Calculated properties

At the PBEsol level, NbTi3O8 [C222] shows an a-axis lattice constant of 5.426 angstrom, a b-axis length of 9.556 angstrom, a cell parameter along the c axis of 5.428 angstrom, a crystallographic density D_x of 4.301 g cm⁻³ and an average nearest-neighbor distance of 1.951 angstrom.

According to PBE, Cr4NiP [P4/mcc] has an a-axis lattice constant of 5.457 angstrom and a cell parameter along the c axis of 4.633 angstrom.

According to PBE, TaAlO₄ [P-4m2, tetragonal] (under 12 GPa) has an a-axis lattice constant of 3.369 angstrom, a cell parameter along the c axis of 5.040 angstrom, a crystallographic density D_x of 7.894 g cm⁻³, an average nearest-neighbor distance of 1.907 angstrom, a shortest O–neighbor distance in the first coordination shell of 1.903 angstrom and a longest O bond length in the first coordination shell of 1.910 angstrom. When TaAlO4 (alumotantite, Pbcn) at ambient pressure is measured, the density is 7.47 g/cm³.

According to PBEsol, Al₆Cu₂Ru [I4/mmm, tetragonal] (biaxially strained by +3% in the (001) plane) has an a-axis lattice constant of 4.181 angstrom, a cell parameter along the c axis of 17.09 angstrom, a crystallographic density D_x of 4.338 g cm⁻³, an average nearest-neighbor distance of 2.516 angstrom, a shortest Ru–neighbor distance in the first coordination shell of 2.527 angstrom and a longest Ru bond length in the first coordination shell of 2.527 angstrom.

At the PBE level, GaNiPdCu [F-43m, cubic] (under 2.5 GPa) shows an a-axis lattice constant of 5.911 angstrom, a crystallographic density D_x of 9.597 g cm⁻³, an average nearest-neighbor distance of 2.559 angstrom, a shortest Ga–neighbor distance in the first coordination shell of 2.559 angstrom, a longest Ga bond length in the first coordination shell of 2.559 angstrom and a volume change of -1.499 %.

According to r2SCAN, GeSi₄C₄Sn [P3m1, trigonal] has an a-axis lattice constant of 3.315 angstrom, a cell parameter along the c axis of 13.87 angstrom, a crystallographic density D_x of 4.424 g cm⁻³, an average nearest-neighbor distance of 1.935 angstrom, a shortest C–neighbor distance in the first coordination shell of 1.857 angstrom and a longest C bond length in the first coordination shell of 2.094 angstrom.

At the PBE level, ZrAl₂SrO₆ [P4/mmm, tetragonal] shows an a-axis lattice constant of 3.712 angstrom, a cell parameter along the c axis of 7.445 angstrom, a crystallographic density D_x of 5.322 g cm⁻³ and an average nearest-neighbor distance of 1.995 angstrom.

At the PBE+D3(BJ) level, WMo2ReS8 [P3m1] (+1.5% biaxial strain in the (0001) plane) shows an a-axis lattice constant of 3.195 angstrom, a cell parameter along the c axis of 23.86 angstrom, a crystallographic density D_x of 6.444 g cm⁻³, an average nearest-neighbor distance of 2.406 angstrom, a shortest Mo–neighbor distance in the first coordination shell of 2.410 angstrom and a longest Mo bond length in the first coordination shell of 2.411 angstrom.

At the PBE level, Ga₃PAs₂ [P3m1, trigonal] shows an a-axis lattice constant of 4.006 angstrom, a cell parameter along the c axis of 9.812 angstrom, a crystallographic density D_x of 4.748 g cm⁻³ and an average nearest-neighbor distance of 2.433 angstrom.

According to r2SCAN, TiO2 [P3221] (-0.8% uniaxial strain along [1-100]) has an a-axis lattice constant of 5.689 angstrom, a cell parameter along the c axis of 6.310 angstrom, a crystallographic density D_x of 2.238 g cm⁻³, an average nearest-neighbor distance of 1.811 angstrom, a shortest Ti–neighbor distance in the first coordination shell of 1.810 angstrom and a longest Ti bond length in the first coordination shell of 1.812 angstrom. In the lab, unstrained TiO2 (tetragonal 4/mmm) shows a density of 4250 kg/m³ (single crystal).

According to PBEsol, ordered In₀.₂₅Ga₀.₇₅N [Cm, monoclinic] (biaxially strained by -1.5% in the (100) plane) has an a-axis lattice constant of 12.11 angstrom, a b-axis length of 3.217 angstrom, a cell parameter along the c axis of 5.593 angstrom, a crystallographic density D_x of 6.516 g cm⁻³, an average nearest-neighbor distance of 1.955 angstrom and a shortest Ga–neighbor distance in the first coordination shell of 1.910 angstrom.

At the PBE level, Pt₄NaKSe₃S₃ [Cm, monoclinic] (biaxially strained by +1.6% in the (001) plane) shows an a-axis lattice constant of 12.91 angstrom, a b-axis length of 7.439 angstrom, a cell parameter along the c axis of 7.543 angstrom, a crystallographic density D_x of 6.622 g cm⁻³, an average nearest-neighbor distance of 2.522 angstrom and a shortest Na–neighbor distance in the first coordination shell of 3.051 angstrom.

At the r2SCAN level, Ti₂Zr₃Si₃ [P6₃/mcm, hexagonal] shows an a-axis lattice constant of 7.795 angstrom, a cell parameter along the c axis of 5.325 angstrom, a crystallographic density D_x of 5.376 g cm⁻³ and an average nearest-neighbor distance of 2.703 angstrom.

According to PBEsol, VHfO₄ [I-4m2, tetragonal] (initial structure: I-4m2) has an a-axis lattice constant of 3.840 angstrom, a cell parameter along the c axis of 9.923 angstrom, a crystallographic density D_x of 6.658 g cm⁻³, an average nearest-neighbor distance of 1.947 angstrom and a shortest V nearest-neighbor distance of 1.930 angstrom.

According to r2SCAN, Na₂Sb₄O₁₁ [R-3c, rhombohedral] (biaxially strained by +1% in the (10-10) plane) has an a-axis lattice constant of 6.209 angstrom, a cell parameter along the c axis of 36.01 angstrom, a crystallographic density D_x of 5.821 g cm⁻³, an average nearest-neighbor distance of 2.037 angstrom, a shortest Sb–neighbor distance in the first coordination shell of 1.969 angstrom and a longest Sb bond length in the first coordination shell of 2.046 angstrom.

According to PBEsol, Al₂CuAg [P-6m2, hexagonal] (biaxially strained by -1.5% in the (0001) plane) has an a-axis lattice constant of 2.807 angstrom, a cell parameter along the c axis of 8.463 angstrom, a crystallographic density D_x of 6.481 g cm⁻³, an average nearest-neighbor distance of 2.609 angstrom, a shortest Ag–neighbor distance in the first coordination shell of 2.781 angstrom and a longest Ag bond length in the first coordination shell of 2.807 angstrom.